{"compound": "Mn8VHf3", "space_group": "No. 8", "method": "r2SCAN meta-GGA", "bulk resistivity times mean free path along the axis where the product is largest [×10⁻¹⁶ Ω m²]": 35.9, "current spin polarisation P [%]": 20}